DFT results

Nb3V2Zn (Cmmm) / r2SCAN / density 7.833 g/cm³ / mean distance to the nearest neighbour 2.719 Å / lattice constant a 4.364 Å / lattice constant b 13.14 Å / lattice constant c 3.296 Å / mean distance from V to its 8 nearest neighbours 2.733 Å
Ta2TiMoP4 (Pmm2) / PBEsol (remark: without LO-TO splitting) / highest zone-center phonon frequency 399 cm⁻¹
MgV2Rh3 (P4/mmm), constrained to the MgTi2Rh3 lattice / HISS / density of states within about 0.2 eV of the Fermi level 0.421 states/eV per atom / spin polarisation near the Fermi level 51.12 % / largest spin moment on one atom 1.912 μB
ordered Ge0.75Si0.25C (P-6m2) / PBE0 / calculated smallest direct gap 2.895 eV
TlKHgTe (F-43m) / r2SCAN / mean electron effective mass 0.34 electron masses
YPtAuAg (I-4m2) / HSE06 / elastic Debye temperature 216.0 K
LaLuO3 (P-6m2) / SOGGA / static dielectric constant 13.9 [expt.: LaLuO3 (perovskite, Pnma): static permittivity = 22 (single crystal)]
Ca3AtI5 (R3) / PET-MAD-S 1.6+D3(BJ) (machine-learned potential) / bulk modulus 13 GPa